Formula & Space group & Case & Method & Density of states within about 0.4 eV of the Fermi level [states/eV per atom] \\
\hline
NZr & P6$_{3}$/mmc & v$_{\mathrm{Zr}}^{0}$, 36-atom cell & SCAN & 0.262 \\